DFT results

[LAK] SnSiO4 in I-4: ΔH_f = -2.3 eV per atom